S5SiSr2Zn (Pbca, orthorhombic) was studied in r²SCAN+rVV10, where its crystal density equals 3.48 g/cm3, its decomposition energy ΔE_d (compound minus competing phases) equals 29 meV atom⁻¹ and its E_coh equals 4.48 eV per atom.
AlCu2O4Sc (P3, trigonal) was studied in DFT-r2SCAN, where its enthalpy of formation equals -2.4 eV per atom.
Within DFT-r2SCAN, Cr2Ge5Ti4 (Ibam, orthorhombic) is found to have a computed band-gap energy of 0.0 eV.
CuLiTe (P4/nmm, tetragonal) was studied in r²SCAN+rVV10, where its crystal density equals 5.41 g/cm3 and its E_coh equals 3.25 eV per atom.
Within r²SCAN+U, MnO5ScTh (P-1, triclinic) is found to have an enthalpy of formation of -3.4 eV per atom.
Hf2Si (201) (Pnma, orthorhombic) was studied in DFT-r2SCAN, where its surface energy γ equals 2.0 J/m2.
Within r²SCANh, BeGa2S4 (I-4, tetragonal) is found to have an enthalpy of formation of -1.0 eV per atom.
C2Mn4Mo (100) (C2/c, monoclinic) was studied in DFT-r2SCAN, where its surface energy γ equals 2.4 J/m2.
Within DFT-HSE06, Al5Ta2V3O14N2 (P1) is found to have an enthalpy of formation of -2.7 eV per atom.
Within DFT-r2SCAN, BCo2Si2Sm2 (C2/m, monoclinic) is found to have an enthalpy of formation of -0.7 eV per atom.
Within r²SCAN+U, SrTi11O20 (P-1) (remark: not an altermagnet) is found to have a transport spin polarization for the optimal current direction of 0.00 %, a max. AM spin splitting of 0.00 eV and an average altermagnetic (AM) splitting of opposite-spin bands of 0.000 eV.
ordered BaTe0.2S0.8 (I4/m, tetragonal) was studied in the RPA on formation and cohesion (on r²SCAN's orbitals), where its formation energy from exact exchange plus RPA correlation (EXX+RPA) equals -2.33 eV per atom and its atomisation energy per atom within the random phase approximation (RPA) equals 4.54 eV per atom.
Ba2O8S2 (Pm, monoclinic) was studied in DFT-r2SCAN, where its enthalpy of formation equals -2.0 eV per atom. Measurements on Ba2O8S2 (barite, Pnma) find a formation enthalpy of -2.544 eV/atom (298 K).
BC2KO6 (I-42d, tetragonal) was studied in DFT-HSE06, where its enthalpy of formation equals -1.8 eV per atom.
Cu2GaGe (P2_1, monoclinic) was studied in DFT-r2SCAN, where its crystal density equals 7.54 g/cm3, its decomposition energy ΔE_d (compound minus competing phases) equals 171 meV atom⁻¹, its E_coh equals 3.54 eV per atom and its DOS at the Fermi level equals 0.25 per eV per atom.
FeIn2Te4 (Cm) was studied in DFT-r2SCAN, where its bulk modulus K equals 26 GPa.